Simulation summary

optB88-vdW//rev-vdW-DF2 run on Rh(acac)(cod) adsorbed on Rh(211) precovered with 11.2 B per nm², 1.78 nm² cell, acac: acetylacetonate, cod: 1,5-cyclooctadiene (remark: the same calculation in rev-vdW-DF2 missed its lab check on clean surfaces; the surface itself rearranges; the clean surface was searched harder than the layer; it binds differently on the clean surface) finished: change in E_ads with respect to the pristine surface (positive = less strongly bound) = 0.35 eV
rev-vdW-DF2//r2SCAN+rVV10 run on LiF (100), ligand transfer F* + CH3COOH → CH3COO* + HF, which hands CH3COO to a top Li atom (originally bonded to 5 F), lateral cell area of 1.18 nm² (remark: not checked against measurements) finished: reactant adsorption energy before reaction (negative means binding) = -0.56 eV
HSE06 ΔSCF on r2SCAN+rVV10 geometries run on hydroxylated (001) surface of anatase TiO2 with 4.7 terminal OH groups per nm², S atom (in CH3O3S; bonded to 3 O and C) of the adsorbed product of the step OH* + MeSO3H → O3SMe* + H2O, surface concentration Γ = 0.78 nm⁻² (remark: not checked against measurements; the real surface's full reconstruction is left out; the product may have lower forms) finished: S 2p3/2 core-level shift relative to S bonded to 3 O and C in gas-phase MeSO3H = -0.70 eV
r2SCAN+rVV10 run on (Ca, Ti)-codoped Al0.67Sc0.33N in the rocksalt structure (2.08% and 2.08% of cation sites, respectively), zero stress, one Al30Sc16TiCaN48 special quasirandom structure (SQS) finished: volume per cation = 18.99 Å³
r2SCAN+rVV10 run on 3-atom Re cluster on α-SiO2(101) (cristobalite) with a surface F density of 4.9 nm⁻² (remark: this method missed its lab check; reactions weren't searched for, so a lower one may exist) finished: energy difference E(surface bonds broken) − E(lowest intact form) = -2.91 eV
r2SCAN run on amorphous Ga-Zn mixed oxide with a molar Ga-to-Zn ratio of 1:2, O atom (bonded to 1 Ga and 2 Zn; 2.88 Å from the defect) at an O vacancy with one H 2.1 Å away (charge +1; as H on metal; the missing O was bonded to 3 Ga; the metals nearest to the vacant site are Ga at 1.9 Å, Ga at 2.2 Å, Ga at 2.4 Å, Zn at 2.6 Å and Zn at 2.7 Å) (remark: such values missed their lab check; a learned potential made the glass) finished: ¹⁷O QCC (C_Q) = 4.63 MHz, EFG asymmetry parameter η = 0.78
PBEsol on r2SCAN geometries run on bismuth interstitial in amorphous W2C, initial guess: largest voids, structure relaxed, mean across sites (remark: not checked against measurements; a learned potential made the glass; an estimate, as the glass settled further at some sites) finished: E_sol (ref. bulk Bi) = 3.93 eV
r2SCAN run on amorphous phase of In-Ga-Zn-O with 2:1:3 cation stoichiometry, O atom (bonded to 2 Ga and 1 Zn; to 1 Ga and 2 Zn without the defect; 2.76 Å from the defect) at interstitial H (charge -1; as H on metal; nearest metals Ga at 1.6 Å, Zn at 1.9 Å, Zn at 3.1 Å, In at 3.2 Å and In at 3.3 Å) (remark: such values missed their lab check; a learned potential made the glass; usually not the lowest form at this charge; includes a lasting rearrangement of the glass) finished: ¹⁷O QCC (C_Q) = 5.44 MHz, EFG asymmetry parameter η = 0.31
HSE06 run on monoclinic HfO2 (space group P21/c), Sr on Hf's site next to interstitial Li, net spin 1 μB at charge 0 and 0 μB at charge -1, in a metastable form at charge -1 (remark: one charge is never the lowest (negative U); such barriers missed their lab check, and real ones can be far lower) finished: electron capture barrier Eb (classical, CCD, initial charge state q = 0) = 1.29 eV
RPBE on r2SCAN geometries run on Ta2C (space group P-3m1), Cd on C's site (remark: not checked against measurements) finished: heat of solution of cadmium (references: bulk Cd, diamond-phase carbon) = 9.48 eV
HSE06 run on rutile SnO2 (space group P42/mnm), Au atom occupying a Sn lattice site (Au_{Sn}), global-minimum configuration found for each charge state (remark: not checked against measurements) finished: minimum eigenvalue of the elastic dipole tensor P(q = +1), electron chemical potential at the VBM (positive for a defect that expands the host) = -7.7 eV, intermediate principal double-force moment of the defect (elastic dipole, positive = expansive), charge +1, Fermi level at the top of the valence band = -3.3 eV, maximum principal elastic dipole, charge +1, EF − E_VBM = 0 (positive for expansion) = -2.3 eV
HSE06 on r2SCAN+rVV10 geometries run on polar orthorhombic (Pca21) ZrO2 with Tm on 12.5% of the cation sites and compensating vacancies on 3.12% of the O sites, fully relaxed, one Zr28Tm4O62 SQS, uniform switching through the tetragonal P4_2/nmc structure (remark: not checked against measurements; the reversed state isn't stable) finished: energy barrier to the tetragonal phase = 8.1 meV per formula unit
r2SCAN with HSE06 band edges run on monoclinic tungsten oxide (WO3) (space group P21/c), Pt atom occupying a W lattice site (Pt_{W}) (remark: spin-orbit coupling matters here, and is left out; less sure for a partly filled d or f shell; a charge may not be stable; the host's gap is unsure) finished: (0/-) CTL above the VBM = 1.17 eV, (0/-) CTL below the CBM = 1.93 eV
PBEsol on HSE06 geometries run on cubic magnesium oxide (MgO) (space group Fm-3m), Sc–Sc defect pair (Sc_{Mg}–Sc_{Mg}), charge 0, spin 1, about D2h symmetry, nucleus: O with 4 Mg at 2.00 to 2.15 Å and 2 Sc at 2.17 Å, 2.17 Å from the atom with the most spin, mean of 2 alike finished: ¹⁷O hyperfine coupling (Axx + Ayy + Azz)/3 = 1.83 MHz, uniaxial hyperfine constant b of the oxygen-17 nucleus (A∥ = a + 2b) = 1.67 MHz, ¹⁷O CQ = 0.77 MHz, Voronoi spin population of the atom = 0.074 electrons
r2SCAN+rVV10 run on Fe_2/CoSi2(111) (bare, Si-Co-Si-terminated), best structure from the search, no reaction with the substrate (remark: this method missed its lab check) finished: −E_form per atom of the adsorbed cluster, relative to isolated adatoms (positive = stable) = -0.87 eV, detachment energy of one atom to an isolated adatom = -1.73 eV, energy per atom above the bulk-metal reference = 0.20 eV, E_bind per atom, free-atom reference (positive = stable) = 4.69 eV
r2SCAN+rVV10 run on wurtzite ZnS with Mg on 41.7% of the cation sites, stress-free, one quasi-random Zn28Mg20S48 cell, single domain (remark: not checked against measurements) finished: stiffness tensor element c11 = 110 GPa, stiffness tensor element c12 = 57 GPa, stiffness tensor element c13 = 47 GPa, stiffness tensor element c33 = 122 GPa, stiffness tensor element c44 = 23 GPa
r2SCAN+rVV10//rev-vdW-DF2 run on reaction MoCp(CO)2(NO)* → Mo(cyclo[CCHCHCHCH])(CO)2(NO)* + H* on Mo(110) precovered with 11.4 O per nm², simulation cell of 1.75 nm² in the surface plane (remark: the same calculation in rev-vdW-DF2 missed its lab check on clean surfaces' barriers; the layer has a lower arrangement that the search missed; the layer rearranges into a higher form than its reference, and a lower one may exist) finished: transition-state energy relative to the gas-phase reactant = -2.11 eV, ETS(covered) − ETS(clean), both relative to the gas phase = 2.60 eV
r2SCAN run on VN (space group P-6m2), F migration by the interstitial mechanism, on the way F takes a site of N and pushes that atom out, at the highest saddle for diffusion in three dimensions, F next to 3 V and 2 N, host N displaced off the lattice sites finished: F Bader charge = -0.74 e, V_Bader(F) = 7.0 Å³
LAK on r2SCAN geometries run on amorphous In-Ga mixed oxide with a molar In-to-Ga ratio of 2:1, Ga atom (bonded to 5 O; 3.98 Å from the defect) at an O vacancy (charge +2; the missing O was bonded to 4 In; nearest metals In at 2.2 Å, In at 2.3 Å, In at 2.3 Å, In at 2.5 Å and In at 3.6 Å) (remark: such values missed their lab check; a learned potential made the glass) finished: C_Q (e²qQ/h) of ⁷¹Ga = 9.6 MHz
CCSD(T) with measured sublimation enthalpies run on the reaction 1/2 [Cu(Me-amd)]2(g) + 1/8 O2(g) → Cu(s) + 3/4 HMe-amd(g) + 1/4 CH3NC(CH3)NCO(g), HMe-amd: N,N'-dimethylacetamidine, Me-amd: N,N'-dimethylacetamidinate finished: enthalpy of reaction at 298 K = -0.35 eV
r2SCAN run on tetragonal molybdenum silicide (Mo5Si3) (space group I4/mcm), W5Si3-type, uniaxial tension along [001], other stress components relaxed (remark: past the first instability in r2SCAN) finished: volume change at 40% tensile strain = 22.3 %, volume change at 42.5% tensile strain = 23.7 %, volume change at 45% tensile strain = 25.1 %
r2SCAN run on amorphous phase of In-Ga-Zn-O with 1:3:6 cation stoichiometry, O atom (bonded to 1 In, 1 Ga and 1 Zn; 3.73 Å from the defect) at an O vacancy with one H 2.9 Å away (charge -1; as H on metal; the missing O was bonded to 1 Ga and 2 Zn; the metals nearest to the vacant site are Ga at 1.5 Å, Zn at 1.7 Å, Zn at 1.8 Å, Zn at 2.7 Å and Ga at 3.3 Å) (remark: such values missed their lab check; a learned potential made the glass; metals trap two of the electrons, and in HSE06 such forms are almost never as stable as charge +1) finished: ¹⁷O QCC (C_Q) = 4.82 MHz, EFG asymmetry parameter η = 0.46
CCSD(T)//ωB97X-D3(BJ) run on gas-phase dissociative electron attachment e⁻ + SnEt2Cl → SnEt2 + Cl⁻ (remark: not checked against measurements) finished: thermochemical threshold at 0 K = -0.51 eV
PBEsol ΔSCF on r2SCAN+rVV10 geometries run on hydroxylated wurtzite ZnO(10-10) slab with surface densities of 3.0 terminal OH, 3.0 bridging OH and 3.0 H2O per nm², Cl atom (in Cl3Si; bonded to Si; one of 3 alike) of the adsorbed product of the step O-H* + SiCl4 → O-SiCl3* + HCl, surface concentration Γ = 0.75 nm⁻² (remark: not checked against measurements; the product may have lower forms) finished: ΔBE(Cl 2p3/2) vs. Cl bonded to Si in SiCl4(g) = -1.99 eV